According to transition-state theory on HSE06-D3(BJ)//r²SCAN+rVV10, the reaction O-[C3H9Si]* + HfI4 → O-HfI3* + [C3H9Si]I at a full inhibitor layer of (dimethylamino)trimethylsilane (bound by SiMe3(NMe2) + H* → SiC3H9* + C2H7N; 2.8 per nm²) on amorphous SiO2 with 4.1 OH/nm² (surface cell area 1.45 nm², p = 10 Pa) (remark: not checked against measurements; one patch of a glass that a learned potential made; the slab has a lower form; with estimated vibrations) has a log10 of the forward rate constant from the adsorbed state (s⁻¹) at 250 °C of -5.2.